binary-encounter-Bethe (BEB) theory on G0W0 levels//ωB97X-D3(BJ) run on gaseous MoMeCl2, name: dichloro(methyl)molybdenum (remark: not checked against measurements) finished: ionization rate constant K_iz for Maxwellian electrons at T_e = 2 eV = 4.9e-16 m³/s, ionization rate constant K_iz for Maxwellian electrons at T_e = 3 eV = 3.8e-15 m³/s, ionization rate constant K_iz for Maxwellian electrons at T_e = 5 eV = 2.4e-14 m³/s, ionization rate constant K_iz for Maxwellian electrons at T_e = 10 eV = 1.2e-13 m³/s
DD-PBE0 on HSE06 geometries run on rutile GeO2 in P42/mnm, Ru on Ge's site, charge +1, spin 3/2, about D2h symmetry, nucleus: O with 3 Ge at 1.88 to 1.91 Å, 3.92 Å from the atom with the most spin, mean of 8 alike finished: ¹⁷O isotropic hyperfine coupling constant = -0.47 MHz, axial component of the ¹⁷O hyperfine tensor, (A∥ − A_iso)/2 = -0.38 MHz, quadrupolar coupling constant χ of oxygen-17 = 7.99 MHz, integrated spin magnetization in the atom's Voronoi volume = 0.004 electrons
LAK on r2SCAN geometries run on amorphous InGaZnO_x (In/Ga/Zn molar ratio 4/1/1), H atom (neighbours In at 1.80 Å (which has 5 O), In at 2.18 Å (4 O); nearest O at 2.54 and 2.55 Å) at an O vacancy with one H 4.0 Å away (charge -1; as H on metal; the missing O was bonded to 4 In; the metals nearest to the vacant site are In at 1.7 Å, In at 1.9 Å, In at 2.0 Å, Zn at 3.7 Å and Ga at 3.8 Å) (remark: such values missed their lab check, which had only other elements; a learned potential made the glass; metals trap two of the electrons, and in HSE06 such forms are almost never as stable as charge +1) finished: quadrupolar coupling C_Q(²H) = 0.061 MHz, quadrupolar asymmetry parameter η_Q = 0.20
DD-r2SCAN run on α-quartz SiO2 in P3221, Zr on Si's site next to interstitial O, net spin 1 μB at charge -1 and 0 μB at charge -2, in a metastable form at charge -2 (remark: one vibration describes it poorly; such values missed their lab check) finished: Huang–Rhys factor for lattice relaxation after the charge-state change -2 → -1, evaluated in charge state -1 = 51, effective phonon energy ħΩ in charge state -1, along the -1/-2 configuration coordinate = 45 meV, Huang–Rhys factor for lattice relaxation after the charge-state change -1 → -2, evaluated in charge state -2 = 41, effective phonon energy ħΩ in charge state -2, along the -1/-2 configuration coordinate = 57 meV
r2SCAN+rVV10 run on amorphous Si2N2O with 1.7 NH2, 3.4 OH and 3.4 NH per nm², reaction NH2* + N2H4 → NHNH2* + NH3 (surface group's replacement), periodic cell with a 1.18 nm² cross section (remark: not checked against measurements; one patch of a glass that a learned potential made) finished: adsorption energy E_ads of the reactant (negative = exothermic) = -0.98 eV, ΔE from infinitely separated reactants to infinitely separated products for the best of the sites tested = -0.38 eV
r2SCAN+rVV10 run on slab of Pca2_1 Hf0.5Zr0.5O2(111) in contact on both sides with the (111) surface of short-circuited platinum electrodes, 6 cation planes thick, ordered alloy, fcc Pt strained to fit the film, abrupt single-domain model, polarization counted from cubic fluorite, with 1/2 O added for each outermost cation at its top interface, polarized toward the top interface (remark: not checked against measurements; an electrode reconstructed; the film became distorted at an interface) finished: mid-film out-of-plane polarization as a fraction of the bulk value = 141 %
optB88-vdW//rev-vdW-DF2 run on the reaction HCOOH* → COOH* + H* on Ir(111) precovered with 1.9 hfac per nm², 1.61 nm² cell, hfac: hexafluoroacetylacetonate (remark: the same calculation in rev-vdW-DF2 missed its lab check on clean surfaces' barriers) finished: activation barrier relative to the adsorbed reactant = 0.78 eV, E_a,rev (from separately adsorbed products) = 1.19 eV
r2SCAN+rVV10 run on a-InGaZnO4 (6.9 OH/nm²), band of the antisymmetric Si-Cl stretch of Cl bonded to Si (2 modes per cell) at the reacting site after the step O-Si(SiCl3)Cl2* + H2O → O-Si(SiCl3)Cl(OH)* + HCl (earlier: Si2Cl6 binds at O-H and loses Cl as HCl; SiCl3 = trichlorosilyl), lateral cell size 1.2 nm² (remark: such values missed their lab check in r2SCAN+rVV10; one small patch, and a learned potential made the glass; the product may have lower forms) finished: intensity-weighted band centre (harmonic) = 577 1/cm, ω_harm (D in place of H) = 578 1/cm
PBEsol on r2SCAN geometries run on Mg on Ta's site in amorphous Ta39Al14N47, mean over sites (remark: not checked against measurements; a learned potential made the glass; sites were chosen for an easy hop of the host's atom) finished: binding energy with an adjacent tantalum vacancy, positive when binding is favorable = -0.20 eV
HSE06 hybrid DFT run on interstitial H near the interface of pseudomorphic Al0.5Ga0.5N on GaN(0001), 5.3 Å into the GaN from interface 1, the Ga face, (0001), of GaN against Al0.5Ga0.5N, bonded to 1 N at charge +1, bonded to 3 Ga at charge -1 (remark: one site in one model; its depth differs with its charge; this method missed its lab check) finished: defect transition level (+1/-1) above E_V of Al0.5Ga0.5N = 3.37 eV
r2SCAN molecular dynamics run on rearranged form of fluorinated monoclinic HfO2(-111), with F, then modified (O replaced by 2 F: 0.8 per nm²), recoil ejection of HfF3 from the surface, 9.752 eV of recoil energy imparted along the outward normal to the entire HfF3 moiety, attached via 3 Hf–F bonds with its Hf lying 1.07 Å beneath the topmost atom, 1.31 nm² simulation cell, 0 K, single run (remark: may be off, as the trajectory didn't conserve energy well) finished: increase in potential energy at t = 20.04 fs = 1.16 eV, increase in potential energy at t = 38.04 fs = 2.57 eV, increase in potential energy at t = 62.04 fs = 3.89 eV, increase in potential energy at t = 86.04 fs = 4.60 eV, increase in potential energy at t = 110.04 fs = 5.10 eV, increase in potential energy at t = 137.04 fs = 5.63 eV
HSE06 on r2SCAN geometries run on amorphous InGaO_x (In/Ga = 1/2), O atom (bonded to 4 In; 3.70 Å from the defect) at an O vacancy (charge 0; the missing O was bonded to 2 In and 1 Ga; nearest metals Ga at 1.5 Å, In at 1.8 Å, In at 2.3 Å, Ga at 3.4 Å and Ga at 3.4 Å) (remark: such values missed their lab check; a learned potential made the glass) finished: ¹⁷O C_Q = 4.86 MHz
r2SCAN+rVV10 run on uncovered (0001) face of cobalt, Ti atom (in Cl3Ti; bonded to 3 Cl, and to 2 Co of the surface) of the adsorbed product of the step TiCl4 → TiCl3* + Cl*, adsorbate coverage of 1.19 per nm² (remark: the product may have lower forms) finished: shortest Ti–Cl bond length = 2.28 Å, d_max(Ti–Cl) = 2.29 Å, distance from Ti to the nearest surface Co atom = 2.14 Å, largest Ti(adsorbate)–Co(surface) bond distance = 3.05 Å, height above the topmost non-hydrogen atom of the adsorbate-free surface = 2.0 Å
ωB97M-V//r2SCAN+rVV10 run on bulk ZrF4 in C2/c, etch reaction ZrF4(s) + H2O(g) → ZrF3(OH)(g) + HF(g) (remark: only r2SCAN+rVV10 has a lab check's verdict) finished: overall reaction energy per atom removed = 3.10 eV
optB88-vdW//rev-vdW-DF2 run on reaction dmap* → CH3N(CH3)CH2C(CH3)O* + H* on Al/Cu-terminated η2-CuAl(001) (axes b < c < a), dmap: 1-dimethylamino-2-propoxide (remark: not checked against measurements) finished: reaction energy E_rxn, non-interacting separate adsorbates = 0.18 eV
r2SCAN+rVV10 run on zero-bias MIM junction of FE Hf0.5Zr0.5O2(111) (Pca2_1) with Ru(0001) on both sides, 6 cation planes thick, ordered alloy, hcp Ru strained to fit the film, abrupt single-domain model, polarization counted from cubic fluorite, with Zn in place of all the outermost cations and 1 O removed for each outermost cation at its top interface, polarized toward the top interface (remark: not checked against measurements) finished: mid-film out-of-plane polarization as a fraction of the bulk value = 128 %
r2SCAN meta-GGA run on amorphous-phase In2O3, O atom (bonded to 4 In; 2.97 Å from the defect) at interstitial H (charge -1; as a hydroxyl; nearest metals In at 2.5 Å, In at 2.6 Å, In at 2.7 Å, In at 2.9 Å and In at 3.0 Å) (remark: not checked against measurements; a learned potential made the glass; it may ionize in a larger cell; metals trap two of the electrons, and in HSE06 such forms are almost never as stable as charge +1; without the cell's charged background, about 0.2 eV higher per unit of positive charge; with the core hole its sign may differ) finished: O 1s binding energy shift in the initial-state approximation, relative to the O mean in the pristine film = 0.13 eV, O 1s binding energy shift in the initial-state approximation, relative to the same atom without the defect = -0.11 eV
harmonic transition-state theory on RPBE//rev-vdW-DF2 run on surface reaction N2O* → N2* + O* on the (0001) face of ruthenium at an initial methylcyclopentadienyl (MeCp) coverage of 1.9 nm⁻², simulation cell of 1.59 nm² in the surface plane finished: log10 of the forward rate coefficient in s⁻¹ at 200 °C = 11.9, log10 of the forward rate coefficient in s⁻¹ at 300 °C = 12.1, log10 of the forward rate coefficient in s⁻¹ at 400 °C = 12.3, log10 of the reverse rate constant in s⁻¹ at 300 °C, per site at unit coverages = -13.6, decadic logarithm of the reactive sticking coefficient at 300 °C in the absence of blocking by the layer = -2.4
HSE06 hybrid DFT run on wurtzite gallium nitride in No. 186, defect pair of Al substituting for Ga and Mn substituting for Ga, defect charge 0, total spin 2, approximate point group Cs finished: net spin magnetization summed over all Al sites = 0.01 electrons, net spin magnetization summed over all Ga sites = 0.09 electrons, net spin magnetization summed over all Mn sites = 3.82 electrons, net spin magnetization summed over all N sites = 0.08 electrons
ωB97M-V/SMD//B3LYP-D4 run on first intermediate in the aqueous oxidation of the Ge-Si bond of Ge(OH)F2-SiH3 (a cluster model of SiGe) by HO2⁻, 3 further explicit waters, etchant at 1 mol/L, multistep oxidation; at this point: adduct finished: Ge–Si(leaving group) Wiberg bond index = 0.90, IAO charge on the central Ge atom = 1.39 e, q_IAO(leaving Si) = 0.43 e
r2SCAN meta-GGA run on A-type lanthana, defect pair of Hf substituting for La and Zr substituting for La, net charge +2, at the O lattice position having 4 La atoms 2.37 to 2.45 Å away (remark: such values missed their lab check) finished: O 1s initial-state CLS (binding-energy scale, perfect-crystal reference) of one atom at a distance of 4.0 Å from the defect centre = 0.45 eV, O 1s initial-state CLS (binding-energy scale, perfect-crystal reference) of one atom at a distance of 4.3 Å from the defect centre = 0.54 eV
HSE06 (partly with r2SCAN force constants) + T-matrix and Boltzmann transport run on diamond-cubic Ge in Fd-3m, Na on Ge's site, charge -3, Na relaxed off the site, like an interstitial beside a vacancy, no free-carrier scattering, 1e20 defects/cm³ (remark: the same calculation in r2SCAN missed its lab check on dopants that give free carriers; from a small supercell, whose images affect the defect strongly; rough, as an atom is too loosely held to be harmonic) finished: avg. phonon-defect scattering rate (ΔM only, f = 0.5 THz) = 0.0048 ns⁻¹, avg. phonon-defect scattering rate (ΔM only, f = 1 THz) = 0.079 ns⁻¹, avg. phonon-defect scattering rate (ΔM only, f = 1.5 THz) = 0.46 ns⁻¹, avg. phonon-defect scattering rate (ΔM only, f = 2 THz) = 2.8 ns⁻¹, avg. phonon-defect scattering rate (ΔM only, f = 3 THz) = 19 ns⁻¹, avg. phonon-defect scattering rate (ΔM only, f = 4 THz) = 29 ns⁻¹
r2SCAN meta-GGA run on nickel monoaluminide (NiAl) in No. 221, K diffusing by the vacancy mechanism, Al-site substitutional–vacancy pair, vacancy also on the Al site (remark: not checked against measurements; in the lowest pair an atom of Ni has filled the Al vacancy and left its own site empty) finished: binding energy of the solute–vacancy pair (positive values mean binding) = 1.08 eV
PBEsol (partly with r2SCAN force constants) + T-matrix and Boltzmann transport run on zinc-blende BP in F-43m, Cr on B's site, charge -1, no free-carrier scattering, 1e20 defects/cm³ (remark: the same calculation in r2SCAN missed its lab check on dopants that give free carriers; from a small supercell, whose images affect the defect strongly) finished: lattice thermal conductivity at 300 K with defect scattering from the mass difference only = 219 W/m·K, κ_L (300 K, defect IFC perturbation only) = 229 W/m·K